Calculated properties

According to PET-OMAD-S (machine-learned potential), HfNbCPb in P-3m1, #164 has an average volume per atom of 17 Å³/atom.

According to DFT-HSE06, CrBO4 in I-4, #82 has a magnetic moment per atom of 0.2 μ_B/atom.

According to DFT-r2SCAN, CuLaO2 in P6_3/mmc, #194 has a formation energy of -2.5 eV atom⁻¹.

According to DFT-PBEsol, CuSrO2 in Cmcm, #63 (+1.12% shear strain between [001] and [100]) has a mean density of states in a window of roughly ±0.2 eV centred on E_F of 0.170 states/eV per atom, an E(ε) − E(0) of 0.195 meV atom⁻¹ and a shear stress component of 0.388 GPa.

According to PET-OMat-S (machine-learned potential), V15Fe in Cmmm has a formation energy of 0.0 eV atom⁻¹.

At the DFT-HSE06 level, AgCuBi2O4 in P-6m2, #187 shows a computed lowest direct band-gap energy E_dir of 2.844 eV.

According to GW (G₀W₀@HSE06), rutile tin dioxide in P4_2/mnm, #136 has a computed lowest direct band-gap energy E_dir of 3.491 eV. Measurements on SnO2 (P42/mnm) find a band gap of 3.47 eV (298 K).

At the BEEF-vdW level, PtSnNbS6 in R3, #146 shows a formation energy of -0.5 eV atom⁻¹.